Calculations on a Ta dopant on a Np site in neptunium monotelluride (NpTe) (space group #225) (sublattice concentration 1/16) with r²SCAN yield a density of states within about 0.4 eV of the Fermi level of 0.750 states/eV per atom, a spin polarisation near the Fermi level of 37.83 %, a net spin moment of the cell of 62.76 μB and a largest spin moment on one atom of 4.112 μB.
With r²SCAN+rVV10, we obtain for Sn4AsTe7 (space group #164) a density of states within about 0.4 eV of the Fermi level of 0.418 states/eV per atom.
With r²SCAN, we obtain for Sn substituting for Al in Ni4Cu3Al (space group Pmm2) (1 in 4) a density of states within about 0.4 eV of the Fermi level of 0.783 states/eV per atom.
Calculations on a neutral Al vacancy (6-fold site) in La3Ag2Al7 (space group R-3m) (48-atom cell) with GGA-PBEsol yield a density of states within about 0.4 eV of the Fermi level of 0.477 states/eV per atom.
Calculations on Ba2Pt3Ga (space group Pmm2) with GGA-PBEsol yield a density of states within about 0.4 eV of the Fermi level of 0.517 states/eV per atom.
With HSE, we obtain for a Cl dopant on a B site in SrPt2B (space group #153) (sublattice concentration 1/9) a density of states within about 0.4 eV of the Fermi level of 0.260 states/eV per atom.
Calculations on WMoIrRh (space group #47) with HSE yield a density of states within about 0.4 eV of the Fermi level of 0.385 states/eV per atom.
Calculations on neutral W on the Cr site in WCr2BiO8 (space group #65) (supercell size: 24 atoms) with OFR2 yield a density of states within about 0.4 eV of the Fermi level of 0.202 states/eV per atom, a spin polarisation near the Fermi level of -34.46 %, a net spin moment of the cell of 8.008 μB and a largest spin moment on one atom of 2.710 μB.
Calculations on a Pb dopant on a Sb site in Mo5Sb4 (space group #87) (sublattice concentration 1/12) with GGA-PBEsol yield a density of states within about 0.4 eV of the Fermi level of 0.631 states/eV per atom.
Calculations on an Ir dopant on a Pd site in CsCl-type PdCu (sublattice concentration 1/16) with BEEF-vdW (remark: doubtful: the average over energy may be far from the value at the Fermi level itself, and can even change the other way) yield a density of states within about 0.4 eV of the Fermi level of 1.069 states/eV per atom.
Calculations on a W dopant on a Cr site (12-fold site) in Cr23C6 (space group #225) (sublattice concentration 1/23) with MS0 yield a density of states within about 0.4 eV of the Fermi level of 0.740 states/eV per atom.
With N12, we obtain for Co2ZrSi2 (space group #139) a density of states within about 0.4 eV of the Fermi level of 0.593 states/eV per atom.
With OFR2, we obtain for an As dopant on a P site in MgPt5P (space group #123) (sublattice concentration 1/4) a density of states within about 0.4 eV of the Fermi level of 0.421 states/eV per atom.
Calculations on W substituting for Nb in YNb2Al4 (space group I4/mmm) (1 in 8) with GGA-PBEsol yield a density of states within about 0.4 eV of the Fermi level of 0.542 states/eV per atom.
Calculations on Mn substituting for Cu (site 6 of 7) in Ni5Cu7 (space group P3m1) (14.3% Mn) with BLYP yield a density of states within about 0.4 eV of the Fermi level of 1.038 states/eV per atom, a spin polarisation near the Fermi level of -34.57 %, a net spin moment of the cell of 4.545 μB and a largest spin moment on one atom of 2.370 μB.
With GGA-PBEsol, we obtain for a Hg dopant on an Al site in Y2CoAl (space group #123) (sublattice concentration 1/8) a density of states within about 0.4 eV of the Fermi level of 0.625 states/eV per atom, a spin polarisation near the Fermi level of 0.15 %, a net spin moment of the cell of 4.725 μB and a largest spin moment on one atom of 0.889 μB.
Calculations on a Sn dopant on an As site in La6As2P3Se (space group #2) (sublattice concentration 1/6) with HISS yield a density of states within about 0.4 eV of the Fermi level of 0.152 states/eV per atom.
Calculations on a La dopant on a Ti site in B2 TiRu (space group #221) (12.5% La doping) with HSE yield a density of states within about 0.4 eV of the Fermi level of 0.245 states/eV per atom.
With GGA-PBEsol, we obtain for a neutral native Al interstitial in IrAl5 (space group #140) (supercell size: 24 atoms) a density of states within about 0.4 eV of the Fermi level of 0.256 states/eV per atom.
Calculations on a Cu dopant on a Ni site in ZrFeNi4 (space group #216) (sublattice concentration 1/16) with SOGGA yield a density of states within about 0.4 eV of the Fermi level of 1.137 states/eV per atom, a spin polarisation near the Fermi level of -58.61 %, a net spin moment of the cell of 14.53 μB and a largest spin moment on one atom of 2.798 μB.
Calculations on a Sb dopant on a Si site (site 5 of 5) in Nb3Si5C8 (space group #156) (20% Sb doping) with HSE yield a density of states within about 0.4 eV of the Fermi level of 0.228 states/eV per atom.
Calculations on a Co dopant on a Rh site (site 2 of 2) in BaRh2Si2 (space group #14) (6.25% Co doping) with BEEF-vdW yield a density of states within about 0.4 eV of the Fermi level of 0.350 states/eV per atom.
With HISS, we obtain for an Ag dopant on an Ir site (next to 4 Ir and 8 Ta) in Ta3WIr4 (space group #47) (sublattice concentration 1/16) a density of states within about 0.4 eV of the Fermi level of 0.416 states/eV per atom.
Calculations on Zn substituting for Si in FeSi (space group Pm-3m) (1 in 16) with GGA-PBEsol (remark: doubtful: the average over energy may be far from the value at the Fermi level itself, and can even change the other way) yield a density of states within about 0.4 eV of the Fermi level of 0.277 states/eV per atom.
With LDA, we obtain for Ag12Zn3Ga (space group #123) a density of states within about 0.4 eV of the Fermi level of 0.287 states/eV per atom.
With GGA-PBEsol, we obtain for Y substituting for Cd in CdSe (space group Fm-3m) (1 in 16) a density of states within about 0.4 eV of the Fermi level of 0.068 states/eV per atom.
Calculations on Mg substituting for Zn in BaSr2Zn (space group C2/m) (1 in 8) with GGA-PBEsol yield a density of states within about 0.4 eV of the Fermi level of 1.023 states/eV per atom.
Calculations on a neutral Si vacancy in BaZnAlSi2 (space group I-4m2) (25-atom cell) with HISS yield a density of states within about 0.4 eV of the Fermi level of 0.279 states/eV per atom.
With HSE03, we obtain for Hf2ZrW3N6 (space group #143) a density of states within about 0.4 eV of the Fermi level of 0.125 states/eV per atom.
Calculations on neutral Pd on the Ta site in Ta3Pd (space group #223) (supercell size: 32 atoms) with HSE yield a density of states within about 0.4 eV of the Fermi level of 0.657 states/eV per atom.
With rVV10, we obtain for a Sb dopant on a Sn site (site 1 of 7) in CdSn7O8 (space group #99) (sublattice concentration 1/14) a density of states within about 0.4 eV of the Fermi level of 0.122 states/eV per atom.
With optB88-vdW, we obtain for a neutral Pt-on-Ge antisite in CaCuPtGe2 (space group I-4m2) (25-atom cell) a density of states within about 0.4 eV of the Fermi level of 0.437 states/eV per atom.